Relaxed structures from a DFT study of the reaction Ru(PhEt)(chd)* + O* → Ru(chd)* + cyclo[C(CH2CH3)CH(O)CHCHCHCH]* on Ru(10-15) precovered with 5.9 O per nm²

They can include metastable forms and reference structures, such as a clean host or a free molecule. Learned potentials proposed many of the starting structures, and made any amorphous part.

A slab (O10Ru100), relaxed in rev-vdW-DF2 with the first 50 atoms held:
110
Lattice="14.2115 0 0 -6.4626 11.9131 0 0 0 25" pbc="T T F"
Ru 7.378 0.919 6
Ru 6.086 3.301 6
Ru 4.793 5.684 6
Ru 3.501 8.067 6
Ru 2.208 10.449 6
Ru 0.273 0.148 6.134
Ru -1.02 2.53 6.134
Ru -2.312 4.913 6.134
Ru -3.605 7.296 6.134
Ru -4.897 9.678 6.134
Ru 4.793 1.058 6.803
Ru 3.501 3.441 6.803
Ru 2.208 5.824 6.803
Ru 0.916 8.206 6.803
Ru -0.377 10.589 6.803
Ru 11.899 0.287 6.937
Ru 10.607 2.67 6.937
Ru 9.314 5.053 6.937
Ru 8.022 7.435 6.937
Ru 6.729 9.818 6.937
Ru 2.208 1.198 7.607
Ru 0.916 3.581 7.607
Ru -0.377 5.963 7.607
Ru -1.669 8.346 7.607
Ru -2.962 10.729 7.607
Ru 9.314 0.427 7.741
Ru 8.022 2.81 7.741
Ru 6.729 5.192 7.741
Ru 5.437 7.575 7.741
Ru 4.144 9.957 7.741
Ru -0.377 1.338 8.411
Ru -1.669 3.72 8.411
Ru -2.962 6.103 8.411
Ru -4.254 8.485 8.411
Ru -5.547 10.868 8.411
Ru 6.729 0.567 8.544
Ru 5.437 2.949 8.544
Ru 4.144 5.332 8.544
Ru 2.852 7.714 8.544
Ru 1.559 10.097 8.544
Ru 11.25 1.477 9.214
Ru 9.957 3.86 9.214
Ru 8.665 6.242 9.214
Ru 7.372 8.625 9.214
Ru 6.08 11.008 9.214
Ru 4.144 0.706 9.348
Ru 2.852 3.089 9.348
Ru 1.559 5.471 9.348
Ru 0.267 7.854 9.348
Ru -1.026 10.237 9.348
Ru 8.675 1.621 10.006
Ru 7.374 4 10.006
Ru 6.078 6.388 10.001
Ru 4.794 8.767 9.999
Ru 3.505 11.143 10.021
Ru 1.554 0.83 10.11
Ru 0.254 3.237 10.119
Ru -1.008 5.605 10.13
Ru -2.334 7.993 10.117
Ru -3.6 10.385 10.204
Ru 6.082 1.758 10.801
Ru 4.766 4.113 10.803
Ru 3.505 6.524 10.801
Ru 2.188 8.905 10.806
Ru 0.876 11.288 10.812
Ru 13.168 0.967 10.949
Ru 11.875 3.365 10.914
Ru 10.595 5.729 10.919
Ru 9.27 8.116 10.924
Ru 7.971 10.488 10.908
Ru 2.169 4.275 11.595
Ru 0.924 6.635 11.641
Ru -0.388 9.056 11.632
Ru 10.596 1.153 11.701
Ru 3.526 1.907 11.655
Ru 9.298 3.498 11.712
Ru 8.018 5.844 11.73
Ru -1.675 11.436 11.682
Ru 6.712 8.242 11.823
Ru 5.396 10.655 11.825
Ru 0.87 2.082 12.343
Ru -0.446 4.358 12.355
Ru -1.691 6.658 12.388
Ru 7.998 1.252 12.475
Ru 6.682 3.659 12.475
Ru 5.502 6.036 12.484
Ru -3.017 9.161 12.451
Ru 2.899 10.828 12.481
Ru -4.307 11.563 12.479
Ru 4.134 8.428 12.826
Ru 11.27 4.589 13.083
Ru 9.912 6.816 13.132
Ru 8.633 9.37 13.147
Ru 5.562 1.46 13.248
Ru 12.617 2.155 13.174
O 2.499 1.461 13.324
Ru 4.232 3.823 13.311
Ru 2.826 6.263 13.307
O -1.359 8.38 13.256
Ru 1.649 8.496 13.324
Ru 0.331 11.038 13.31
Ru 7.319 11.746 13.269
O 5.907 7.683 13.574
O 4.501 10.307 13.587
O -4.033 8.475 14.102
O -5.28 11.05 14.18
O 3.301 4.807 14.539
O 3.156 7.86 14.501
O 0.734 9.745 14.537
O 12.841 0.952 14.567
